Calculated properties

With DFT-PBE, we obtain for rhombohedral Li$_{5}$TmOs$_{2}$Al$_{2}$ [R$\bar{3}$m] a density of 6.22 g/cm³, an energy above the convex hull of competing phases of 129 meV atom⁻¹ and an electronic density of states at the Fermi level N(E$_{F}$) of 0.68 per eV per atom.
With DFT (r2SCAN), we obtain for monoclinic AuVO$_{4}$ [C2/c] a density of 6.93 g/cm³, an energy above the convex hull of competing phases of 1 meV atom⁻¹ and a cohesive energy of the solid of 4.74 eV/atom.
When UO3 (Pm-3m) is measured, the density is 6.69 g/cm³ (δ, cubic). With r2SCAN+U, we obtain for UO3 [Pm-3m] a density of 6.68 g/cm³.
Calculations on Li5Ca3MnN6 [R3] with DFT (r2SCAN) yield a density of 2.78 g/cm³, an energy above the convex hull of competing phases of 50 meV atom⁻¹ and a cohesive energy of the solid of 3.81 eV/atom.